Simulation summary

CdSe [Fm-3m], -1.2% biaxial strain in the (110) plane; DFT-r2SCAN; lowest optical phonon at the zone centre (negative if imaginary): 89.32 cm⁻¹
KHg2AlS4 [#23], at 0.5 GPa; DFT-r2SCAN; lowest optical phonon at the zone centre (negative if imaginary): 38.67 cm⁻¹; mean electronic relative permittivity: 5.035; long-wavelength refractive index (mean over directions): 2.244
CuGeSbTe [#160]; DFT-r2SCAN; lowest optical phonon at the zone centre (negative if imaginary): 42.83 cm⁻¹
ordered Mg0.25Cd0.5Zn0.25Te [#111]; DFT-PBEsol; lowest optical phonon at the zone centre (negative if imaginary): 34.38 cm⁻¹
Al7As5Sb2 [#160]; DFT-PBEsol; lowest optical phonon at the zone centre (negative if imaginary): 34.21 cm⁻¹
Fe3Zn [#123]; DFT-HSE06; lowest optical phonon at the zone centre (negative if imaginary): 77.42 cm⁻¹
PdNi2InSb [P3m1], at 5 GPa; DFT-HSE06; lowest optical phonon at the zone centre (negative if imaginary): 94.07 cm⁻¹
V2Pt3Ir3 [#187]; DFT-PBEsol; lowest optical phonon at the zone centre (negative if imaginary): 68.70 cm⁻¹; resistivity from phonons at 300 K (in the basal plane): 37.07 μΩ cm; resistivity from phonons at 300 K (along c): 26.08 μΩ cm; electron-phonon coupling constant λ: 0.400; electrons' mean free path at 300 K: 4.119 nm